{"compound": "VZnAl2", "space_group": "I-4m2", "method": "HSE06 hybrid DFT", "lowest optical phonon at the zone centre (negative if imaginary) [cm⁻¹]": 174.0}
{"compound": "ordered ZrS₀.₂₅Se₁.₇₅", "space_group": "P3m1", "method": "GFN1-xTB (tight binding)", "remark": "doubtful: it relaxed to a cell whose proportions differ from the given one's by over 8%; without LO-TO splitting", "highest zone-center phonon frequency [cm⁻¹]": 251}
{"compound": "Br5 I1 In1 Na2 Y1", "space_group": "P1", "method": "mBEEF", "remark": "doubtful", "hole mass (harmonic mean over directions) [m_e]": 5.249}
{"compound": "Ag1 Au1 Cl6", "space_group": "P312", "method": "DFT-LDA", "bulk modulus [GPa]": 47}
{"compound": "In1 Sc2 Zn1", "space_group": "Cmcm", "method": "PET-OMAD-S (machine-learned potential)", "remark": "without LO-TO splitting", "highest zone-center phonon frequency [cm⁻¹]": 264}
{"compound": "Ge1 Y1 Zn2", "space_group": "P4/mmm", "system": "+2.4% biaxial strain in the (001) plane, other dimensions held", "method": "DFT-LDA", "remark": "without LO-TO splitting", "highest zone-center phonon frequency [cm⁻¹]": 218}
{"compound": "CaMgGe", "space_group": "P63/mmc", "system": "on the lattice of CaZnGe", "method": "r2SCAN meta-GGA", "remark": "doubtful: the gap is so narrow that the bands may be crossed or inverted", "computed band gap [eV]": 0.12}
{"compound": "ordered Ge₀.₅Si₄.₅C", "space_group": "Pmm2", "system": "+2.4% uniaxial strain along [100], other dimensions held", "method": "r2SCAN meta-GGA", "remark": "without LO-TO splitting", "highest zone-center phonon frequency [cm⁻¹]": 616}